Calculated properties

Calculations on a (110)-oriented TiMo surface (space group C2/m, no. 12) (9.8 Å film) with DFT-LDA yield an avg. NN distance rNN of 2.540 Å, a distance between the top and bottom atomic planes of the slab of 8.434 Å and a shortest interatomic contact of 2.450 Å.
With GGA-PBE, we obtain for a neutral P vacancy in Nb2AsP (space group Imm2) (36-atom cell) an average outward displacement of the defect's nearest neighbors of 0.022 Å and a maximum displacement of a host atom from its unrelaxed position of 0.059 Å.
With rVV10, we obtain for a two-dimensional structure of C (carbon) (space group Fmmm, no. 69) (4 layers) a cleavage energy Ecl of 0.5 J/m².
Calculations on the (100) surface of ZrCuSiP (space group P4/nmm) (3.6 Å film) with r²SCAN yield a work function of 4.7 eV.
Calculations on CsK₃Ag₄Ti₂Te₈ (space group Amm2, no. 38) with GGA-PBEsol (remark: doubtful) yield a hole effective mass (harmonic mean over directions) of 0.738 m_e.
With MACE-MPA-0 (machine-learned potential), we obtain for the V(Al)⁰ defect (site 2 of 3) in Zn₂InAl₃O₈ (space group Cm, no. 8) (28-atom cell, from the pure elements) a formation energy E_f of 10.8 eV.
Calculations on Al₄NAs₂Sb (space group Pmm2, no. 25) with r²SCAN yield a cell length a of 3.871 Å, a unit-cell parameter b of 3.895 Å, a unit-cell parameter c of 10.70 Å, a density ρ of 4.050 g/cm³, an avg. NN distance rNN of 2.310 Å and an average nearest-neighbor distance around Sb (CN = 4) of 2.583 Å.
Calculations on V₂CoNiSi₂ (space group P4̄m2, no. 115) with DFT-LDA (remark: doubtful) yield a near-Fermi-level density of states (DOS, window half-width ≈ 0.4 eV) of 0.768 states/eV per atom.